DFT results

novgorodovaite (CaCH$_{2}$O$_{3}$Cl), point defect Sc$_\text{Ca}$, 1-in-4 replacement by r²SCAN -> substitution energy 0.89 eV
InGa$_{3}$Te$_{4}$ [P3m1, no. 156], point defect Sn$_\text{In}$, 1-in-4 replacement by MACE-MPA-0 (machine-learned potential) (remark: doubtful: it includes the strain energy of another functional's geometry) -> substitution energy 0.55 eV
Y$_{2}$C$_{2}$IBr, point defect Cl$_\text{Br}$ in a sheet, 1-in-4 replacement by PBE -> substitution energy -0.38 eV
W$_{4}$S$_{7}$Se [Cm, no. 8], point defect Cl$_\text{S}$ (site 4 of 7), 1-in-14 replacement by LDA (remark: doubtful: it includes the strain energy of another functional's geometry) -> substitution energy 1.43 eV